Computed values

Within PBEsol, Zn substituting for Al in Al2Cu (P-3m1) (1 in 18) is found to have a lattice constant a of 2.843 Å, a lattice constant c of 6.156 Å, a mean distance from the doped site to its 12 nearest neighbours of 2.747 Å and a change in volume per atom of -0.673 %.
TaNbS$_2$Se$_2$ (No. 156) was studied in LDA (remark: doubtful), where its density of states within about 0.4 eV of the Fermi level equals 0.659 states/eV per atom.
Within PBEsol, the neutral nickel self-interstitial (Ni$_\text{i}$) in PdNiSi$_2$ (No. 11) (periodic cell with 32 atoms) is found to have a density of states within about 0.4 eV of the Fermi level of 0.320 states/eV per atom.
Cadmium incorporated on the aluminum sublattice (Cd$_\text{Al}$) in In$_5$AlP$_5$As (No. 156) (1/4 substitution) was studied in PBE (remark: doubtful: it includes the strain energy of another functional's geometry), where its substitution energy equals 1.39 eV.
Within PBEsol, the neutral sodium vacancy (V$_\text{Na}$) in anhydrite-type NaO$_4$Cl (periodic cell with 36 atoms) is found to have a net spin moment of the cell of 1 μB and a largest spin moment on one atom of 0.066 μB.
The (11$\bar{2}$0) face of InGaNSb (No. 160) (7.8 Å thick) was studied in LDA, where its electron affinity equals 4.46 eV.
The (110) face of Hf$_2$TiC$_3$ (No. 139) (11.3 Å thick) was studied in r2SCAN, where its density of states within about 0.2 eV of the Fermi level equals 0.133 states/eV per atom.
Within HSEsol, In$_5$P$_4$As (No. 8) is found to have a calculated widest gap near the Fermi level of 1.027 eV and a calculated gap between filled and empty levels of 1.027 eV.